DFT results

## α-cristobalite SiO2(101) with 4.9 single silanols per nm², reaction O-SiMe3* + SiCl4 → O-SiCl3* + SiMe3Cl (inhibitor's displacement; following O-H* + SiMe3(NMe2) → O-SiMe3* + HNMe2; the grafted Si is bonded to one O of the surface), 1.63 nm² cell
r²SCAN+rVV10 results
remark: not checked against measurements
binding energy before reaction (negative if bound): -0.46 eV
reaction energy after desorption of the gaseous product, relative to the separated reactants: -0.18 eV
reaction energy excluding product desorption (separated reactants to adsorbed products): -0.63 eV
desorption energy of the gaseous product: 0.46 eV

## low-density amorphous InGaZnO₄ (5.53 g/cm³), Zn atom (bonded to 5 O; 3.31 Å from the defect) at an O vacancy holding one H (charge +1; as H on metal; the missing O was bonded to 3 In and 1 Zn; nearest metals In at 1.8 Å, In at 2.5 Å, In at 2.8 Å, In at 2.9 Å and Zn at 3.0 Å)
r²SCAN results
remark: such values missed their lab check; a learned potential made the glass
⁶⁷Zn quadrupolar coupling constant C_Q: 20.2 MHz
EFG asymmetry parameter η: 0.76

## free-standing (011) slab of polar orthorhombic (Pca21) HfO₂ with 8 cation layers, P along c, 2 F⁻ adsorbed on the P+ surface and 2 F substituting for O on the P− surface per 37 Å²
one-shot HSE06 on r²SCAN+rVV10 orbitals and geometries results
remark: not checked against measurements; includes the effect of the field from its faces' net charge; it may have no barrier to the lower form; only metastable
excess energy normalised to surface area, averaged over both sides, taking the crystal and free HF and H₂O at 0 K as zero: 0.760 J/m^2
total energy referenced to the monoclinic (P21/c) bulk crystal and isolated HF and H₂O at T = 0 K: 292.1 meV per cation

## H2 adsorbed on Ru(0001) precovered with 2.0 CH2CHCHCH2 per nm², 1.02 nm² cell
optB88-vdW//rev-vdW-DF2 results
remark: the same calculation in rev-vdW-DF2 missed its lab check on clean surfaces; an adsorbed state may be short-lived; it may split as it lands
coverage-induced change in adsorption energy from the clean surface (positive if weaker): 0.07 eV

## MeOH adsorbed on Si(100)-(2×1), with one OH and one H on each dimer, and every OH on the same side of the row, 0.85 intact molecules per nm²
ωB97M-V//r²SCAN+rVV10 results
remark: not checked against measurements
adsorption energy E_ads (negative = exothermic): -0.72 eV